When the gas-phase dissociation AsH2(CF3) → AsH2 + CF3 is calculated with ωB97M-V//ωB97X-D3(BJ) (remark: not checked against measurements), the bond strength (BDE, 0 K) is 2.76 eV.
We ran r2SCAN-D4//ωB97X-D3(BJ) on the gas-phase dissociation GeCl2(OEt) → GeCl2 + OEt (remark: not checked against measurements; a structure keeps a stray imaginary mode) and found that its bond strength (BDE, 0 K) is 1.69 eV.
We ran B2GP-PLYP-D3(BJ)//ωB97X-D3(BJ) on the gas-phase dissociation AsH2(NMe2) → AsH(NMe2) + H (remark: not checked against measurements) and found that its bond strength (BDE, 0 K) is 2.76 eV.
When cleavage of the SiHI2–Cl bond in gas-phase SiHClI2 is calculated with ωB97M-V//ωB97X-D3(BJ) (remark: not checked against measurements), the bond strength (BDE, 0 K) is 4.53 eV.
We ran PBE0-D3(BJ)//ωB97X-D3(BJ) on cleavage of the SnF3–OH bond in gas-phase SnF3(OH) (remark: not checked against measurements) and found that its bond strength (BDE, 0 K) is 3.48 eV.
When the gas-phase dissociation MoCp2H → MoCp2 + H is calculated with ωB97M-V//ωB97X-D3(BJ) (remark: not checked against measurements), the bond strength (BDE, 0 K) is 2.61 eV.
We ran PBE0-D3(BJ)//ωB97X-D3(BJ) on the gas-phase dissociation CdF2 → CdF + F (remark: not checked against measurements) and found that its bond strength (BDE, 0 K) is 4.29 eV.
When the dissociation of gaseous Ca(OH) into Ca and OH is calculated with ωB97M-V//ωB97X-D3(BJ) (remark: not checked against measurements), the bond strength (BDE, 0 K) is 3.91 eV.
When cleavage of the CHClBr–H bond in gas-phase CH2ClBr is calculated with B2GP-PLYP-D3(BJ)//ωB97X-D3(BJ) (remark: not checked against measurements), the bond strength (BDE, 0 K) is 4.01 eV.
We ran PBE0-D3(BJ)//ωB97X-D3(BJ) on the gas-phase dissociation InHMeCl → InHCl + CH3 (remark: not checked against measurements) and found that its bond strength (BDE, 0 K) is 2.59 eV.
We ran ωB97M-V//ωB97X-D3(BJ) on the gas-phase dissociation InCl2(NSi2H6) → InCl(NSi2H6) + Cl (remark: not checked against measurements) and found that its bond strength (BDE, 0 K) is 3.82 eV.
We ran PBE0-D3(BJ)//ωB97X-D3(BJ) on cleavage of the NiPr2–Si2H5 bond in gas-phase Si2H5(NiPr2) (parent molecule: (diisopropylamino)disilane) (remark: not checked against measurements) and found that its bond strength (BDE, 0 K) is 3.44 eV.